r2SCAN run on cubic MgTaOsGa (space group F-43m) finished: formation energy = -0.23 eV per atom
r2SCAN+rVV10 run on tetragonal Tl4BaSe7 (space group P4/mbm) finished: net magnetic moment = 0.00 μB per atom
r2SCANh run on monoclinic Pb4Zr3TiO12 (space group Pm) finished: net magnetic moment = 0.00 μB per atom
r2SCAN+U run on monoclinic Mn3TiO8 (space group Pm) finished: volume = 10.3 Å³ per atom